Simulation summary

When an isolated system of one neutral oxygen atom and one neutral silver atom (lowest-energy state found, with respect to the isolated atoms) is calculated with scalar-relativistic LDA (remark: not checked against measurements), the interaction potential at an internuclear distance of 0.2 Å is 7119.2 eV, the interaction potential at an internuclear distance of 0.25 Å is 4414.1 eV, the interaction potential at an internuclear distance of 0.3 Å is 2874.9 eV, the interaction potential at an internuclear distance of 0.35 Å is 1965.9 eV, the interaction potential at an internuclear distance of 0.4 Å is 1402.5 eV and the interaction potential at an internuclear distance of 0.45 Å is 1026.7 eV.
We ran scalar-relativistic CCSD(T) on an isolated system of one neutral oxygen atom and one neutral barium atom (lowest-energy state found, with respect to the isolated atoms) (remark: not checked against measurements) and found that its interaction potential at an internuclear distance of 0.2 Å is 8071.3 eV, its interaction potential at an internuclear distance of 0.25 Å is 4968.2 eV, its interaction potential at an internuclear distance of 0.3 Å is 3283.7 eV, its interaction potential at an internuclear distance of 0.35 Å is 2290.2 eV, its interaction potential at an internuclear distance of 0.4 Å is 1638.7 eV and its interaction potential at an internuclear distance of 0.45 Å is 1186.6 eV.